{"formula": "AgVI3", "sg": "R-3", "xc": "r2SCAN+U+rVV10", "effective mass of electrons [mₑ]": 1.80}
{"formula": "VMnLi2F6", "sg": "No. 146", "xc": "r2SCAN+U", "effective mass of electrons [mₑ]": 0.62}
{"formula": "TiCrBiO6", "sg": "No. 102", "xc": "r2SCAN+U", "effective mass of electrons [mₑ]": 1.40}
{"formula": "IrSnTe", "sg": "No. 14", "xc": "r²SCAN", "effective mass of electrons [mₑ]": 0.62}
{"formula": "AgLaBaTe3", "sg": "No. 63", "xc": "r2SCAN+rVV10", "effective mass of electrons [mₑ]": 0.68}
{"formula": "pseudo-hollandite Cr5TlS8", "xc": "r²SCAN", "effective mass of electrons [mₑ]": 2.90}
{"formula": "Mn2Cu3O8", "sg": "No. 2", "xc": "r2SCAN+U", "effective mass of electrons [mₑ]": 4.10}
{"formula": "BiPtSbO6", "sg": "P-31c", "xc": "r²SCAN", "effective mass of electrons [mₑ]": 0.89}